LAK on r²SCAN geometries run on amorphous In-Ga-Zn-O (In:Ga:Zn = 3:1:1), O atom (neighbours Ga at 1.92 Å (which has 5 O), In at 2.10 Å (5 O), In at 2.15 Å (6 O); 2.5 Å from the defect) at an O vacancy holding one H (charge -1; as H on metal; the missing O was bonded to 2 In and 1 Ga; nearest metals In at 2.0 Å, Ga at 2.2 Å, In at 2.3 Å, In at 3.4 Å and Ga at 3.6 Å) (remark: such values missed their lab check; a learned potential made the glass; metals trap two of the electrons, and in HSE06 such forms are almost never as stable as charge +1) finished: quadrupole coupling C_Q of ¹⁷O = 3.80 MHz, field-gradient asymmetry η = 0.12
r2SCAN meta-GGA run on tetragonal SrTiO3 [I4/mcm, #140], point defect Cu(Ti), spin magnetic moments of 1 and 0 μB in charge states +2 and +1, respectively (remark: depends on the cell's size; may include a distortion of the host itself; from an extrapolated curve; such values missed their lab check) finished: relaxation energy (charge +2, from the geometry of charge +1) = 0.73 eV, Huang Rhys factor (charge +2, from the geometry of charge +1) = 19
DD-r²SCAN run on diamond cubic Si, S(Si)-N(Si) pair, spin magnetic moments of 0 and 1 μB in charge states +1 and 0, respectively (remark: depends on the cell's size) finished: transition level above valence band (+1/0) = 1.00 eV, transition level below conduction band (+1/0) = 0.15 eV
HSE06 ΔSCF on r²SCAN+rVV10 geometries run on pristine (101) facet of anatase TiO2, C atom (bonded to 3 H and Si; one of 3 alike) of intact adsorbed SiMe3(OMe), θ = 0.86 nm⁻² (remark: not checked against measurements) finished: core-level C 1s binding-energy shift (relative to C bonded to 3 H and Si in gaseous SiMe3(OMe)) = 0.26 eV
RPBE on rescaled r²SCAN geometries run on cubic Cu [Fm-3m, #225], Ni_Cu-H_i pair, 108-site cell, d_pair = 1.55 Å, 3 host neighbors in common, CN(H–Cu) = 3 (remark: not checked against measurements) finished: binding energy (positive if they attract) = 0.050 eV
HSE06 hybrid DFT run on 4H-SiC, complex of a vanadium substitutional on Si and a Cl substitutional on C, 4H polytype, charge -1, spin 3/2, on the hexagonal site of C and the hexagonal site of Si, about Cs symmetry, nucleus: C with 4 Si at 1.87 to 1.90 Å, 3.3 Å from the atom with the most spin, mean of 2 alike finished: isotropic ¹³C hyperfine coupling a = 5.55 MHz, axial ¹³C hyperfine coupling b (A∥ = a + 2b) = 1.07 MHz, net spin on the atom (in its Voronoi cell) = 0.027 electrons, net s spin on the atom (in its PAW sphere) = 0.003 electrons, net p spin on the atom (in its PAW sphere) = 0.009 electrons
r2SCAN meta-GGA run on amorphous In-Ga-Zn oxide (In:Ga:Zn = 1:3:2), O atom (bonded to 1 In, 1 Ga and 2 Zn; 2.93 Å from the defect) at an O vacancy with one H 2.1 Å away (charge -1; as H on metal; the missing O was bonded to 1 In, 1 Ga and 1 Zn; the metals nearest to the vacant site are Zn at 1.5 Å, Ga at 1.6 Å, In at 2.4 Å, Ga at 3.1 Å and Zn at 3.3 Å) (remark: not checked against measurements; a learned potential made the glass; the structure isn't a minimum in HSE06; metals trap two of the electrons, and in HSE06 such forms are almost never as stable as charge +1; without the cell's charged background, about 0.2 eV higher per unit of positive charge; with the core hole its sign may differ) finished: initial-state O 1s binding-energy shift (relative to its element's mean in the defect-free film) = 0.25 eV, initial-state O 1s binding-energy shift (relative to the same atom without the defect) = -0.21 eV
r2SCAN meta-GGA run on hexagonal VN [P-6m2, #187], vacancy-mediated Sc diffusion, occupying the V lattice site, associated with a missing V atom (remark: not checked against measurements; a structure wasn't relaxed in its final electronic state) finished: solute-vacancy binding energy (positive if they attract) = 0.74 eV
ωB97M-V/SMD//B3LYP-D4 run on hydrolytic splitting of the Ge–Ge bond of the Ge model cluster Ge(OH)3-GeH3 in water with the help of H3PO4, explicit solvation by 3 further H2O, 1 mol dm⁻³ etchant, by an associative mechanism (remark: this method missed its lab check) finished: Gibbs energy of the reactant complex relative to the separated reactants (25 °C) = 22.4 kJ/mol, Gibbs energy of the first intermediate relative to the separated reactants (adduct, 25 °C) = 47.2 kJ/mol, Gibbs energy of the second transition state relative to the separated reactants (Ge-O forms and H transfer, 25 °C) = 100.0 kJ/mol, Gibbs energy of the second intermediate relative to the separated reactants (adduct, 25 °C) = 95.8 kJ/mol, Gibbs energy of the third transition state relative to the separated reactants (Ge-O breaks, 25 °C) = 117.7 kJ/mol, Gibbs energy of the third intermediate relative to the separated reactants (adduct, 25 °C) = 53.8 kJ/mol
r²SCAN+rVV10 run on α-cristobalite SiO2(101) slab bearing 4.9 single silanols (≡Si-OH) per square nanometer of surface, band of the bend of OH bonded to Si (mixed with the Si-O stretch of OH bonded to Si; motion of the slab's own bonds; the higher in wavenumber of 2 such; one mode per cell) at the reacting site before the step O-HfCl3* + O → O-HfOCl2* + Cl (earlier: HfCl4 binds at O-H and loses Cl as HCl), 1.6 nm² supercell finished: share of the named motion in the band = 47 %
PBEsol ΔSCF on r²SCAN+rVV10 geometries run on clean, distorted cubic TaN(100) surface, C atom (bonded to N and 5 Ta of the surface) of reacted CF2 (split into C (on N and Ta) and 2 × F (on Ta)), θ = 0.65 nm⁻² (remark: its lab check passed, but had no case like this; the thin slab distorts; the surface is metastable, as it has a lower form; the slab is probably too thin, so it may be 0.4 eV off; other products may be lower) finished: core-level C 1s binding energy (from the Fermi level, calibrated to one measured line) = 284.36 eV
r²SCAN on HSE06 geometries run on ordered Hf0.5Zr0.5O2 [Pc, #7], W(Hf)-N(O) pair, polar orthorhombic phase, Hf and Zr in alternate (001) planes, charge 0, spin 1/2, on the O site with 2 Hf and 1 Zr at a mean 2.11 Å, about C1 symmetry, nucleus: Zr with 7 O at 2.04 to 2.28 Å, 3.4 Å from the atom with the most spin (remark: hardly checked against measurements for such a metal; the isotropic part is numerically unsure by about 3 MHz; the isotropic part lacks core polarization; in a test radical the isotropic part was over 25% off the all-electron value) finished: isotropic ⁹¹Zr hyperfine coupling a = -15.2 MHz